r2SCAN + T-matrix and Boltzmann transport gives interstitial Fe in rutile SnO2 (P42/mnm) (charge +2, 4 unpaired electrons, no free-carrier scattering, 1e20 defects/cm³) (remark: this method missed its lab check on dopants that give free carriers; the defect's scattering is probably a little low; leaves out scattering by the defect's spin or reorientation) an average defect scattering rate of 1.5 THz phonons from the force-constant difference alone of 2.4 ns⁻¹, an average defect scattering rate of 2 THz phonons from the force-constant difference alone of 9.9 ns⁻¹, an average defect scattering rate of 3 THz phonons from the force-constant difference alone of 73 ns⁻¹, an average defect scattering rate of 4 THz phonons from the force-constant difference alone of 84 ns⁻¹, an average defect scattering rate of 6 THz phonons from the force-constant difference alone of 100 ns⁻¹ and an average defect scattering rate of 8 THz phonons from the force-constant difference alone of 130 ns⁻¹.

transition-state theory on r2SCAN+rVV10 predicts that the ligand transfer F* + Sn(acac)2 → acac* + SnF(acac), which hands acac to a top Y atom (originally bonded to 8 F) on (010) YF3 (periodic surface cell, 1.66 nm² in area) (remark: this method missed its lab check on barriers; a lower path may exist; the products lie above the transition state) has a log10 of the rate coefficient in s⁻¹ for crossing the activation barrier from an intermediate, 150 °C of 7.4, a log10 of the rate coefficient in s⁻¹ for crossing the activation barrier from an intermediate, 250 °C of 8.4 and a log10 of the rate coefficient in s⁻¹ for crossing the activation barrier from an intermediate, 350 °C of 9.1.

LDA gives wurtzite-type AlN with indium substituted on 4.17% and yttrium on 4.17% of the cation sites (zero stress, single Al44In2Y2N48 SQS, homogeneous polarization switching via the nonpolar h-BN-like phase) (remark: the same calculation in r2SCAN+rVV10 missed its lab check; real films switch at far lower fields) an Ec,int from the path's maximum slope, forward direction of 27.8 MV/cm and an ideal coercive field from the steepest point of the switching energy profile, backward of 27.0 MV/cm.

HSE06 predicts that the Zr_Si–O_i complex in quartz (silica) (P3221, trigonal) (charge-state-specific ground-state geometry) (remark: not checked against measurements) has a trace of the relaxation volume tensor for q = -1, EF at the VBM of 33.3 Å³ and an Ω_rel for q = -1 with EF at the conduction-band minimum of 16.5 Å³.

PBEsol predicts that Mn incorporated on an interfacial Al lattice site in a commensurate RuAl(110)/Ti(0001) heterostructure (one impurity atom per 1.26 nm², near-coincidence match of 10:18 surface cells, in-plane rotation 5.3°, misfit accommodated by straining the titanium -2.2% and -4.2%) (remark: not checked against measurements; an idealized interface, with no sites tried inside the Ti; a lower structure may exist; a lower, rearranged form isn't counted) has a solute segregation energy to the energetically preferred site from a substitutional site in bulk RuAl (negative if bound) of 0.02 eV.

HSE06 gives a Cu_i center in ordered Mg0.75Cd0.25Te (P-43m, cubic) (chemically ordered alloy) (remark: a lower state may be missing; a further charge may be stable; this method missed its lab check) a most positive stable charge state of 1 e and a lower end of the stable charge-state range of -1 e.

TASK on r2SCAN geometries predicts that bulk GaP (F-43m) in which Mg substitutes for 6.25% of the Ga (N_Mg = 1.5×10²¹ cm⁻³) (neutral dopants on a regular lattice, r2SCAN cell of the dopant-free crystal, SOC off) (remark: not checked against measurements) has a folding-corrected band slope dE/dk at the Fermi surface relative to the undoped band's of 0.90, a spectral weight of the unfolded band at the Fermi surface of 84 %, a relative Mg weight in the band's Fermi-surface states of 1.1 % and a replaced-atom character of the undoped band at the Fermi surface of 1.7 %.

rev-vdW-DF2 gives RuO4 adsorbed on Al-terminated RuAl(100) precovered with 16.7 H per nm² (1.07 nm² cell) (remark: the surface itself rearranges; the layer rearranges into a higher form than its reference, and a lower one may exist) a minimum bond length from adsorbed-species ruthenium to surface aluminum of 2.39 angstrom, a minimum Ru-Ru bond length between adsorbate and surface of 2.94 angstrom, a minimum bond length from adsorbed-species oxygen to surface aluminum of 1.82 angstrom and a largest Ru-O bond length inside the adsorbate of 2.12 angstrom.

r²SCAN predicts that a Zn atom (bonded to 4 O; 3.56 Å from the defect) at an O vacancy (charge 0; the missing O was bonded to 2 In, 1 Ga and 1 Zn; nearest metals Zn at 1.7 Å, Ga at 1.7 Å, In at 2.4 Å, In at 2.4 Å and Ga at 3.3 Å) in In-Ga-Zn oxide (amorphous, 4:1:1 metal atomic ratio) (remark: such values missed their lab check; a learned potential made the glass) has a ⁶⁷Zn quadrupole coupling constant (C_Q) of -14.2 MHz and an EFG tensor asymmetry of 0.56.

PBEsol on HSE06 geometries predicts that B on Si's site next to Ge on Si's site in 4H-SiC (P63mc) (4H polytype, charge 0, spin 1/2, on the hexagonal site of Si and the hexagonal site of Si, about C1 symmetry, nucleus: Si with 4 C at 1.86 to 1.89 Å, 1.86 Å from the atom with the most spin, the higher in isotropic coupling's size of 2 such) (remark: the isotropic part lacks core polarization) has a ²⁹Si isotropic hyperfine coupling constant of 17.7 MHz and a b(²⁹Si) (A∥ = a + 2b) of 0.21 MHz.

harmonic transition-state theory on RPBE//rev-vdW-DF2 predicts that the elementary step H2O2* ⟶ OOH* + H* on a Rh(111) surface precovered with hexafluoroacetylacetonate at 1.3 nm⁻² (1.57 nm² cell, hfac: hexafluoroacetylacetonate) (remark: an adsorbed state may be short-lived; only an estimate, as no saddle converged; may be too fast, as any rise to the separated fragments isn't counted; a reactant or product has no intact minimum) has a log10 of the forward rate constant in s⁻¹ at 200 °C of 2.5, a log10 of the forward rate constant in s⁻¹ at 300 °C of 4.1 and a log10 of the forward rate constant in s⁻¹ at 400 °C of 5.3.

PBEsol predicts that the band of the antisymmetric C-H stretch of CH3 bonded to N (4 modes per cell) at the reacting site after the step SiMe3(NMe2) → SiMe3* + NMe2* on bare GaN(10-10) (1.0 nm² cell) (remark: not checked against measurements; the product may have lower forms) has an IR band intensity per simulation cell (electric field along the surface normal) of 53 km/mol.

r2SCAN+rVV10 gives a shorted capacitor of polar (Pca21) Hf0.5Zr0.5O2 (001) between Mo(110) electrodes (8 cation planes thick, ordered alloy, at +1% biaxial strain, bcc Mo strained to fit the film, abrupt single-domain model, polarization counted from cubic fluorite) (remark: this method missed its lab check; includes any change in the interface's bonding) an n-type Schottky barrier for P away from the electrode relative to P toward it of 0.21 eV and a λ_eff of 0.020 angstrom.

r2SCAN+rVV10 gives the clean TaC(100) surface with an adsorbed Fe_4 cluster (energetically preferred flat adsorption geometry) a shortest intracluster Fe–Fe distance of 2.43 angstrom, a shortest adsorbate–C(surface) distance of 1.93 angstrom, a net atomic charge summed over the cluster, Bader method of 0.56 e, a cluster net spin magnetic moment from Hirshfeld analysis of 12.4 μB and a cluster–substrate binding energy excluding the relaxation of the detached cluster (positive = bound) of 9.38 eV.

harmonic transition-state theory on optB88-vdW//rev-vdW-DF2 predicts that the reaction SiH2I2* → SiHI2* + H* on Ni-terminated δ-Ni2Si(100) (axes b < a < c) precovered with 2.9 CH2CHCH2 per nm² (slab area 1.05 × 10⁻¹⁴ cm² per cell) (remark: the same calculation in rev-vdW-DF2 missed its lab check on clean surfaces' barriers; the layer rearranges into a higher form than its reference, and a lower one may exist) has a common logarithm of the rate constant of the back reaction in s⁻¹ per site, at 300 °C and unit coverages of 10.7 and a base-10 logarithm of the reaction probability per incident gas molecule at 300 °C, if not blocked by the layer of 0.0.

CCSD(T)//ωB97X-D3(BJ) gives GeH4 + SiH2Cl2 → GeH3SiHCl2 + H2 (silylation, gas phase) (remark: not checked against measurements; its basis overbinds saddles with such heavy atoms, so the barrier is probably too low) an activation enthalpy ΔH‡ at 298 K for the singlet pathway from isolated reactants of 271.0 kJ/mol.

r2SCAN+rVV10 gives one HCl molecule in a-GeSe2 (static structure, most stable location in one simulation box, center-to-nearest-atom distance in undisturbed glass: 3.39 Å, shortest contact: H···Se 2.34 Å) (remark: a learned potential made the glass) a Bader charge q_mol of the molecule of -0.09 e, a guest molecule bond length of 1.318 angstrom, a maximum atomic displacement of the glass of 0.27 angstrom and a glass deformation energy E_def of 0.05 eV.

r2SCAN+rVV10 predicts that a top Zn atom (originally bonded to 5 F) carrying 1 THF on (110) ZnF2 (periodic surface cell, 1.65 nm² in area) has a net Bader charge on the Zn atom of 1.52 e, a Q_Bader(ligands, total) of 0.11 e, a Δz of the Zn atom (positive outward) of 0.14 angstrom, a length of the shortest bond between Zn and a surface atom of 2.03 angstrom and a number of remaining Zn–surface bonds of 5.

B3LYP-D4/C-PCM gives the aqueous cleavage of the Si-O bond of Si(C(CH3)3)(OH)2-OSiH3 (a cluster model of a low-k film or a silane's monolayer) by water (helped by H3PO4) (3 further explicit waters, etchant at 1 mol/L, associative path) (remark: this method missed its lab check) a ΔG(lower → upper point) at T = 25 °C using the barrier-determining pair from ωB97M-V of 117.4 kJ/mol.

r2SCAN+rVV10 predicts that wurtzite-type Al0.75Sc0.25N with magnesium substituted on 8.33% and hafnium on 8.33% of the cation sites (zero stress, single Al28Sc12Hf4Mg4N48 SQS, homogeneous polarization switching via the nonpolar h-BN-like phase) (remark: not checked against measurements) has a ΔEsw (switching barrier) of 52.0 meV per formula unit, an energy of the switched state relative to the initial state, with the dopant sites unchanged of 5.8 meV per formula unit and a spontaneous polarization Ps (half the switched charge along c) of 104.5 μC/cm2.

r2SCAN+rVV10 predicts that the band of the Si-F stretch of F bonded to Si (one mode per cell) at the reacting site before the step F* + SiF3* → SiF4 (earlier: SiF4 dissociates at its bond to F) on pristine Mo(110) slab (computational cell 1.1 nm² in area) has a mean internuclear distance r of the bonds taking part in the stretch of 1.587 angstrom and a Cartesian interatomic force constant along the bond of 31.1 eV/Å².

ωB97M-V//ωB97X-D3(BJ) predicts that the gas-phase protolysis Sn(NH2)Cl + NH3 → Sn(NH2)2 + HCl has a ΔrH(298 K) of 100.1 kJ/mol, a ΔGr at 1 bar and 100 °C of 102.4 kJ/mol, a ΔGr at 1 bar and 200 °C of 102.6 kJ/mol, a ΔGr at 1 bar and 300 °C of 102.6 kJ/mol and a ΔGr at 1 bar and 400 °C of 102.4 kJ/mol.

harmonic transition-state theory on r2SCAN+rVV10//rev-vdW-DF2 predicts that the reaction AlH3(N(CH3)3)* → AlH2(N(CH3)3)* + H* on Al/Rh-terminated RhAl(110) precovered with 3.0 PF3 per nm² (slab area 1.01 × 10⁻¹⁴ cm² per cell) (remark: the same calculation in rev-vdW-DF2 missed its lab check on clean surfaces' barriers; may be too fast, as any rise to the separated fragments isn't counted) has a log10 of the forward rate constant in s⁻¹ at 200 °C of 12.9, a log10 of the forward rate constant in s⁻¹ at 300 °C of 12.9, a log10 of the forward rate constant in s⁻¹ at 400 °C of 13.0 and a base-10 logarithm of the reaction probability per incident gas molecule at 300 °C, if not blocked by the layer of 0.0.

r²SCAN predicts that an O atom (bonded to 2 In and 1 Ga; 3.71 Å from the defect) at interstitial H (charge -1; as a hydroxyl; nearest metals Ga at 2.6 Å, In at 2.6 Å, In at 2.6 Å, Ga at 3.1 Å and In at 3.2 Å) in amorphous In-Ga oxide (In:Ga = 1:1) (remark: not checked against measurements; a learned potential made the glass; it may ionize in a larger cell; metals trap two of the electrons, and in HSE06 such forms are almost never as stable as charge +1; includes a lasting rearrangement of the glass; without the cell's charged background, about 0.2 eV higher per unit of positive charge; with the core hole its sign may differ) has an initial-state O 1s core-level shift (CLS) from the mean O binding energy in the defect-free film of -0.11 eV and an initial-state O 1s core-level binding energy shift relative to the same atom in the defect-free structure of 0.12 eV.